Simulation summary

HSE06 run on Al3P2Sb (Imm2), (100) surface, 12.1 Å film finished: ionization energy = 5.86 eV